demicheleite-(Cl) (BiSCl), neutral Cl vacancy defect (Vac_Cl), 24-atom supercell, referenced to the pure elements / PBE+D3(BJ) / formation energy: 2.84 eV